{"formula": "Sr5AgO6", "sg": "C2/m, No. 12", "xc": "r2SCAN", "field gradient Vzz (Ag) [×10²¹ V/m²]": -7.16, "field gradient's asymmetry (Ag)": 0.09}
{"formula": "Sc3Ag2In4", "sg": "C2/m, No. 12", "xc": "r2SCAN", "field gradient Vzz (Ag) [×10²¹ V/m²]": 7.27, "field gradient's asymmetry (Ag)": 0.14}
{"formula": "Zr8Fe2Ni", "sg": "C2/m, No. 12", "xc": "r2SCAN", "field gradient Vzz (Fe) [×10²¹ V/m²]": 6.31, "field gradient's asymmetry (Fe)": 0.07, "field gradient Vzz (Ni) [×10²¹ V/m²]": 2.40, "field gradient's asymmetry (Ni)": 0.81, "quadrupole coupling size (Ni) [MHz]": 9.40, "highest NQR line (Ni) [MHz]": 5.19}
{"formula": "Cs4RbAt5", "sg": "Immm, No. 71", "xc": "r2SCAN+rVV10", "field gradient Vzz (Rb) [×10²¹ V/m²]": -0.85, "field gradient's asymmetry (Rb)": 0.92, "quadrupole coupling size (Rb) [MHz]": 2.75, "highest NQR line (Rb) [MHz]": 1.56}